Computed values

With r2SCAN on HSE06 geometries, we obtain for Ge on Al's site next to Ti on Al's site in wurtzite AlN (space group P63mc) (charge -1, spin 1/2, about Cs symmetry, nucleus: N with 3 Al at 1.86 to 1.88 Å and 1 Ti at 2.06 Å, 2.06 Å from the atom with the most spin, mean of 2 alike) a quadrupole coupling eQVzz/h of ¹⁴N of -0.56 MHz and a net spin on the atom (in its Voronoi cell) of 0.026 electrons.

Calculations on Fe on Ga's site next to interstitial N in wurtzite GaN (space group P63mc) (charge +2, spin 2, about C1 symmetry, nucleus: N with 1 N at 1.18 Å, 1 Fe at 2.04 Å and 1 Ga at 2.24 Å, part of the defect, 2.04 Å from the atom with the most spin) with r2SCAN on HSE06 geometries (remark: may be spin-contaminated) yield a quadrupole coupling eQVzz/h of ¹⁴N of 3.90 MHz and a net spin on the atom (in its Voronoi cell) of -0.116 electrons.

With r2SCAN on HSE06 geometries, we obtain for the Hf-B pair (Hf$_{Si}$–B$_{Si}$) in β-Si$_3$N$_4$ (space group No. 176) (charge 0, spin 1/2, about Cs symmetry, nucleus: N with 1 B at 1.56 Å and 2 Si at 1.73 to 1.74 Å, 2.5 Å from the atom with the most spin, mean of 2 alike) a quadrupole coupling eQVzz/h of ¹⁴N of -2.31 MHz and a net spin on the atom (in its Voronoi cell) of 0.053 electrons.

With r2SCAN on HSE06 geometries, we obtain for the Mg-Mg pair (Mg$_{B}$–Mg$_{B}$) in zinc-blende BN (charge -1, spin 1/2, about C2v symmetry, nucleus: N with 4 B at 1.55 to 1.57 Å, 5.15 Å from the atom with the most spin, mean of 2 alike) a quadrupole coupling eQVzz/h of ¹⁴N of -0.22 MHz and a net spin on the atom (in its Voronoi cell) of 0.016 electrons.